First-principles data

compound  case  functional  remark  quadrupole coupling C_Q of ¹¹⁵In [MHz]
InGaZnO4 quenched into the amorphous state at 270 K ps⁻¹  In atom (bonded to 6 O; 3.48 Å from the defect) at an O vacancy holding one H (charge -1; as H on metal; the missing O was bonded to 1 In, 1 Ga and 2 Zn; nearest metals Ga at 1.9 Å, Zn at 2.4 Å, Zn at 2.5 Å, In at 2.9 Å and Ga at 3.4 Å)  LAK on r2SCAN geometries  such values missed their lab check, which had only other elements; a learned potential made the glass; it may ionize in a larger cell; metals trap two of the electrons, and in HSE06 such forms are almost never as stable as charge +1; the sign means little, as η is near 1  152